With rev-vdW-DF2 on r2SCAN+rVV10 geometries, we obtain for the reaction In-O + NH3 → In-NH2 + H-O of one molecule with one In-O bond in amorphous phase of In2O3 (one In–O bond (2.21 Å, chosen for a low saddle-point energy), In under attack 5-fold coordinated by O, leaving O 4-fold by In at 86°, 94° and 146° to the bond) (remark: the same calculation in r2SCAN+rVV10 missed its lab check on reaction energies; a learned potential made the glass; other bonds change too; the search is unsure in glasses with a metal; counted from a lower form of the glass) a reaction energy (from the free gas and the empty glass, negative if favourable) of 0.89 eV.
Calculations on the elementary step N2O* → NO* + N* on CO-covered Ir(111) with 7.8 preadsorbed CO per nm² (supercell area of 1.03 nm²) with RPBE//rev-vdW-DF2 (remark: not checked against measurements; the layer rearranges into a higher form than its reference, and a lower one may exist) yield a reaction energy (each species adsorbed separately) of -0.82 eV.
With r2SCAN+rVV10, we obtain for the etch step (*Ge)3GeF + H(g) → (*Ge)2GeHF + *Ge• (H• breaking the Ge-Ge back bond) on Ge(111) surface with each topmost Ge atom bonded to one F atom (cell area 1.25 nm²) (remark: not checked against measurements; a structure isn't fully relaxed) a reaction energy (from the separated reactants to the product) of -1.08 eV.
Calculations on the reaction HfHCpCl* → HfHCl* + (Cp)* on Hf/N-terminated HfN(100) with optB88-vdW//rev-vdW-DF2 (remark: this method puts whole depositions too far uphill) yield a reaction energy (each species adsorbed separately) of 0.77 eV.
Calculations on the elementary step H2* → 2H* on Ru(0001) in the presence of 9.8 NH* per nm² (supercell area of 1.02 nm²) with RPBE//rev-vdW-DF2 (remark: not checked against measurements) yield a reaction energy (each species adsorbed separately) of 0.06 eV.
With optB88-vdW//rev-vdW-DF2, we obtain for the reaction CHCHCHCCHCH* → CHCHCCHCCH* + H* on Rh(100) (remark: not checked against measurements) a reaction energy (each species adsorbed separately) of -0.15 eV.
Calculations on decomposition of Zn(Me-amd)(C2H5)* to Zn(Me-amd)* + C2H5* on nickel (111) (Me-amd: N,N'-dimethylacetamidinate) with RPBE//rev-vdW-DF2 (remark: this method puts whole depositions too far uphill) yield a reaction energy (each species adsorbed separately) of -0.26 eV.
With RPBE//rev-vdW-DF2, we obtain for N loss from adsorbed MoN(PF3)3 to give Mo(PF3)3* and N* on β-Mo2N(001) with Mo/N termination (remark: this method puts whole depositions too far uphill; the program warned about an electronic state) a reaction energy (each species adsorbed separately) of -0.57 eV.
With optB88-vdW//rev-vdW-DF2, we obtain for the elementary step SiIOCH3* → SiOCH3* + I* on the Si-terminated (210) surface of HfSi (cell with b < c < a) (remark: not checked against measurements) a reaction energy (each species adsorbed separately) of -0.09 eV.
Calculations on the reaction O-H* + O-Ta(OH)4* → (O)2Ta(OH)3* + H2O (condensation; following O-H* + TaCl5 → O-TaCl4* + HCl and then O-TaCl4* + H2O → O-TaCl3(OH)* + HCl and then O-TaCl3(OH)* + H2O → O-TaCl2(OH)2* + HCl and then O-TaCl2(OH)2* + H2O → O-TaCl(OH)3* + HCl and then O-TaCl(OH)3* + H2O → O-Ta(OH)4* + HCl; the grafted Ta is bonded to one O and two OH of the surface) on hydroxylated α-Al2O3(0001), with 15.3 bridging OH per nm² (1.37 nm² cell) with RPBE//r2SCAN+rVV10 (remark: not checked against measurements) yield a reaction energy (to the separated products) of 0.07 eV, a reaction energy (to the separated products, at the best site found) of -0.01 eV, a reaction energy (to the adsorbed products, before desorption) of 0.43 eV and a desorption energy of the gaseous product of -0.36 eV.
Calculations on the elementary step *Al(N(CH3)2)Cl → *Al(N(CH3)2) + *Cl on the Al termination of Ni2Al3(10-11) with rev-vdW-DF2 (remark: this method puts whole depositions too far uphill) yield a reaction energy (each species adsorbed separately) of 0.01 eV.
Calculations on the reaction AlH(CH3)2* → Al(CH3)2* + H* on Al-terminated θ-CuAl2(001) precovered with 6.8 I per nm² (1.46 nm² cell) with optB88-vdW//rev-vdW-DF2 (remark: this method puts whole depositions too far uphill; the surface itself rearranges; an adsorbed state may be short-lived) yield a reaction energy (each species adsorbed separately) of -0.31 eV.
Calculations on the reaction SiH3CH3(g) → SiH2CH3* + H* (dissociative adsorption) at two neighbouring top atoms (bare Si and bare Si) on 4H-SiC(0001) that is otherwise covered with H (0.98 nm² supercell) with HSE06-D3(BJ)//r2SCAN+rVV10 (remark: not checked against measurements; its electronic state is in doubt) yield a reaction energy (from the separated reactants to the product) of -3.33 eV.
With optB88-vdW//rev-vdW-DF2, we obtain for the surface step MoOCl4* + H* → MoOCl3* + HCl* on the Mo/Si-terminated (110) surface of tetragonal MoSi2 (remark: this method puts whole depositions too far uphill) a reaction energy (each species adsorbed separately) of 0.47 eV.
Calculations on the reaction H2O(g) → OH* + H* (dissociative adsorption) at the two atoms of one dimer (bare As and bare As) on clean InAs(001) β2(2×4) (at a top dimer, A_cell = 2.96 nm²) with HSE06-D3(BJ)//r2SCAN+rVV10 (remark: not checked against measurements) yield a reaction energy (from the separated reactants to the product) of 1.35 eV.
Calculations on the reaction N2H4* → NH2NH* + H* on Mo(321) precovered with 10.8 F per nm² (1.11 nm² cell) with RPBE//rev-vdW-DF2 (remark: not checked against measurements; the layer rearranges into a higher form than its reference, and a lower one may exist) yield a reaction energy (each species adsorbed separately) of -0.12 eV.
With RPBE//rev-vdW-DF2, we obtain for CH2CHCHC(a) → CHCHCHC(a) + H(a) on the Co(0001) facet (remark: not checked against measurements) a reaction energy (each species adsorbed separately) of -0.02 eV.
Calculations on the reaction of adsorbed cyclo[CH(O)CHCHCHCHCH] with adsorbed O to adsorbed cyclo[CCHCH(O)CHCHCH] and OH on W(110) with RPBE//rev-vdW-DF2 (remark: not checked against measurements) yield a reaction energy (each species adsorbed separately) of 0.81 eV.
With r2SCAN+rVV10, we obtain for the reaction Ge-Se + CH3OH → Ge-OCH3 + H-Se of one molecule with one Ge-Se bond in amorphous phase of GeSe (at one 2.41 Å bond picked for a low transition state and for a low product, with the attacked Ge bonded to 1 Se and 3 Ge, and the leaving Se to 2 Ge at an angle of 113° to the bond) (remark: this method missed its lab check on reaction energies; a learned potential made the glass; the attacked bond doesn't fully break) a reaction energy (from the free gas and the empty glass, negative if favourable) of 0.45 eV.
Calculations on the etch step COF2(g) → COF (on 1 O) + F (on 1 W) (COF2 breaking its C-F bond) on bare monoclinic WO3(001) (1.08 nm² cell) with rev-vdW-DF2//r2SCAN+rVV10 (remark: not checked against measurements) yield a reaction energy (from the separated reactants to the product) of -0.48 eV.
Calculations on the etch step (*Si)2(*SiCl)SiCl + Cl(g) → Si-Cl-Si, with the radical bridging the two atoms whose bond has parted (Cl• breaking the Si-Si dimer bond; doped with As; As in place of a subsurface Si, two bonds from the site) on Si(100)-(2×1), with one Cl on each dimer atom (1.18 nm² cell) with r2SCAN+rVV10 (remark: not checked against measurements; a state is metallic, and so sensitive to the k-mesh; for very heavy doping, and the dopant's effect is uncertain by about 0.1 eV; without the halogen atom's spin-orbit coupling) yield a reaction energy (from the separated reactants to the product) of -1.36 eV.
Calculations on the reaction SiN(CH3)2* + H* → HN(CH3)2* + Si* on Si/Ti-terminated Ti5Si3(0001) with r2SCAN+rVV10//rev-vdW-DF2 (remark: not checked against measurements; run without spin, with rev-vdW-DF2's change with spin added; the program warned about an electronic state) yield a reaction energy (each species adsorbed separately) of 1.33 eV.
Calculations on dissociation of adsorbed SiH3Cl into SiH3* and Cl* on Si-terminated CoSi2(111) bearing 6.3 CH2CHCH2 per nm² (supercell area of 1.12 nm²) with optB88-vdW//rev-vdW-DF2 (remark: not checked against measurements; the surface itself rearranges; the layer rearranges into a higher form than its reference, and a lower one may exist; the search may have missed a lower arrangement of the layer) yield a reaction energy (each species adsorbed separately) of 0.30 eV.
With ωB97M-V//r2SCAN+rVV10, we obtain for the ligand transfer F* + Al(CH3)3 → CH3* + AlF(CH3)2, which hands CH3 to a top Hf atom (originally bonded to 5 F and 3 O; already with 1 CH3 in place of as many F) on fluorinated (-111) facet of m-HfO2 carrying 18.3 F per square nanometre (1.31 nm² supercell) (remark: not checked against measurements; a surface atom is also pulled from its site; the product has a lower form; the starting surface has a lower form; the surface is metastable, as it has a lower form) a reaction energy (from the separated reactants to the separated products) of 1.21 eV and a desorption energy of the gaseous product of 2.65 eV.